With GGA-PBE, we obtain for cubic lead titanium oxide [#221] (input space group Pmmm, No. 47) (remark: doubtful: it includes the strain energy of another functional's geometry) a relative energy E_rel (reference: Pm-3m structure) of -0.01 meV atom⁻¹.